First-principles data

When the conversion of cyclo[CH2CH2CHCHCH2CHCHCH]* to cyclo[CH2CHCHCHCH2CHCHCH]* + H* over PtSi(011) (Si-terminated, axes chosen so that b < a < c) is calculated with harmonic transition-state theory on r2SCAN+rVV10//rev-vdW-DF2 (remark: the same calculation in rev-vdW-DF2 missed its lab check on barriers), the log10 of the site-normalized backward rate constant in s⁻¹ at unit coverages, 300 °C is 1.7.
When the fourth transition state in the aqueous cleavage of the Si-N bond of Si(NH2)3-NHSi(OH)3 (a cluster model of silicon nitride) by water (3 further explicit waters, in pure water, associative path; at this point: H transfer) is calculated with ωB97M-V/SMD//B3LYP-D4, the Wiberg bond order (WBO) of the silicon–nitrogen bond to the leaving group is 0.47, the IAO-derived charge of the silicon center is 1.74 e and the leaving N atom charge (IAO) is -0.96 e.
When CH3CHC* dissociation to CH2CHC* + H* on the Al3Sc(111) surface exposing both Al and Sc is calculated with rev-vdW-DF2 (remark: not checked against measurements), the reaction energy with each species adsorbed separately is 0.24 eV.
We ran HSE06-D3(BJ)//r2SCAN+rVV10 on (cyclopentadienyl)tris(dimethylamido)hafnium adsorbed on a full inhibitor layer of isopropanol (bound by iPrOH + OH* → C3H7O* + H2O; 5.0 per nm²), less one molecule per cell, on a-HfO2 slab with 6.7 surface OH per nm² (1.19 nm² of surface per supercell) (remark: not checked against measurements; one patch of a glass that a learned potential made) and found that its molecular adsorption energy (negative if bound) is -0.75 eV.
When orthorhombic WO2 [Pnma] is calculated with optB88-vdW//rev-vdW-DF2 (remark: not checked against measurements), the enthalpy of formation at 298 K from solid W and O2 gas at 1 bar (harmonic approximation) is -2.163 eV/atom.
We ran ωB97M-V//ωB97X-D3(BJ) on gaseous TaF4(NMe3) (name: tetrafluoro(trimethylamine)tantalum) (remark: not checked against measurements) and found that its AEA to a weakly bound anionic complex of fragments is 0.93 eV.
When the gas-phase dissociation HfCp2Me2 → HfCp2Me + CH3 is calculated with PBE0-D3(BJ)//ωB97X-D3(BJ) (remark: not checked against measurements), the dissociation energy at 0 K is 2.80 eV.
We ran RPBE ΔSCF on r2SCAN+rVV10 geometries on a Cl atom (in Cl2In; bonded to In, and to Si of the surface) of reacted InCl3 (split into Cl2In (on Co and Si) and Cl (on Co and Si)) on bare CoSi2(111), ending in a Si-Co-Si trilayer (coverage 0.91 per nm²) (remark: not checked against measurements; other products may be lower) and found that its Cl 2p3/2 binding energy plus the adsorbate-free surface's work function minus the 2p3/2 binding energy of Cl bonded to In in gaseous InCl3 is -2.15 eV.
We ran DFT (r2SCAN) on the vacancy-H pair (V_{B}–H_{i}) in BN [F-43m] (ground-state structure at each charge state q) (remark: not checked against measurements) and found that its acceptor level (-/0) above Ev is 1.39 eV, its ∂(ε(0/-1) − E_VBM)/∂P is 0 meV/GPa and its d[EC − ε(0/-1)]/dP is 3 meV/GPa.
When the gas-phase ion-pair formation e⁻ + AuMe → Au⁻ + CH3⁺ + e⁻ is calculated with ωB97M-V//ωB97X-D3(BJ) (remark: not checked against measurements), the thermodynamic threshold energy at 0 K is 10.37 eV.
When an isolated neutral Mo–Pb atom pair (lowest-energy electronic solution found, vs. two non-interacting atoms) is calculated with scalar-relativistic ωB97M-V (remark: not checked against measurements), the interaction potential at an internuclear distance of 0.9 Å is 462.3 eV and the interaction potential at an internuclear distance of 1 Å is 292.4 eV.
We ran HSE06 ΔSCF on r2SCAN+rVV10 geometries on a C atom (in C2H6Al; bonded to 3 H and Al; one of 2 alike) of reacted AlMe3 (split into C2H7AlO (with OH from the slab, on O) and CH3 (on Si)) on OH/H-terminated Si(100)-(2×1) (one of each per dimer, all OH on the same side of the dimer row) (coverage = 0.85/nm2) (remark: not checked against measurements; other products may be lower) and found that its C 1s CLS (reference: C bonded to 3 H and Al in TMAl gas) is -1.43 eV.